strontium zinc antimonide (SrZnSb) [P6₃/mmc] was studied in HSE06, where its electronic density of states near the Fermi level (within about 0.2 eV) equals 0.430 states/eV per atom.
Ti2ZnGe3 [Amm2] (-1% biaxial strain in the (100) plane) was studied in HSE12s, where its electronic density of states near the Fermi level (within about 0.2 eV) equals 0.361 states/eV per atom, its strain energy per atom equals 2.234 meV per atom and its half-trace of the in-plane stress tensor (compression negative) equals -2.352 GPa.
the Nb-Mo-Pt compound Nb₂MoPt [Fm-3m] was studied in LDA, where its electronic density of states near the Fermi level (within about 0.2 eV) equals 1.232 states/eV per atom and its average Fermi velocity equals 3.248 10⁵ m/s.
HfAu2Zn [Fm-3m] was studied in MS0, where its electronic density of states near the Fermi level (within about 0.2 eV) equals 0.394 states/eV per atom and its average Fermi velocity equals 7.686 10⁵ m/s.
the Lu-Ti-Ga compound LuTi₂Ga₄ [I4/mmm] (+2.4% [001] uniaxial strain) was studied in PBEsol, where its electronic density of states near the Fermi level (within about 0.2 eV) equals 0.817 states/eV per atom, its strain energy per atom equals 4.309 meV per atom and its uniaxial stress (+ tensile, − compressive) equals 3.350 GPa.
the Cu-Ga-Al compound Cu₃Ga₂Al [P4/mmm] (fixed Ni₃Ga₂Al cell) was studied in r2SCAN, where its electronic density of states near the Fermi level (within about 0.2 eV) equals 0.307 states/eV per atom, its unscreened plasma energy averaged over polarisation directions equals 7.431 eV, its intraband plasma energy for polarisation parallel to the basal plane equals 7.594 eV, its intraband plasma frequency ω_p (E ∥ c) equals 7.094 eV, its ρ × λ (directional average) equals 8.567 10⁻¹⁶ Ω m² and its bulk resistivity × MFP, basal plane equals 8.386 10⁻¹⁶ Ω m².
SeTaTe₃Zr [P3m1] (+1% (0001) biaxial strain) was studied in HISS+SOC, where its electronic density of states near the Fermi level (within about 0.2 eV) equals 0.398 states/eV per atom.
Within PBEsol, CsCl-type InPd is found to have an electronic density of states near the Fermi level (within about 0.2 eV) of 0.345 states/eV per atom, an average Fermi velocity of 10.05 10⁵ m/s, an unscreened plasma energy averaged over polarisation directions of 7.809 eV, a ρ × λ (directional average) of 8.815 10⁻¹⁶ Ω m² and a total energy with respect to the P213 structure of 10.12 meV per atom.
the Sr-Pd-Zn compound SrPdZn₂ [R3m] was studied in LDA (VWN), where its electronic density of states near the Fermi level (within about 0.2 eV) equals 0.477 states/eV per atom and its average Fermi velocity equals 6.665 10⁵ m/s.
Within WC, the Sc-Ti-In-Al compound ScTiInAl [I4/mmm] (fixed ZrScInAl cell) is found to have an electronic density of states near the Fermi level (within about 0.2 eV) of 0.723 states/eV per atom, a spin polarization near the Fermi level of 4.54 % and a largest on-site spin moment of 0.937 μ_B.
the Y-Ga compound YGa₃ [Pm-3m] (fixed YAl₃ cell) was studied in HSEsol, where its electronic density of states near the Fermi level (within about 0.2 eV) equals 0.369 states/eV per atom and its average Fermi velocity equals 7.827 10⁵ m/s.
Within PBEsol, lanthanum mercury silicide (LaHgSi) [I4₁md] is found to have an electronic density of states near the Fermi level (within about 0.2 eV) of 0.614 states/eV per atom, an isotropic shear modulus μ (Hill approximation) of 49.35 GPa, a polycrystalline Young's modulus (Hill) of 123.7 GPa, a C11 of 134.3 GPa, a C12 of 53.05 GPa and a C13 of 53.19 GPa.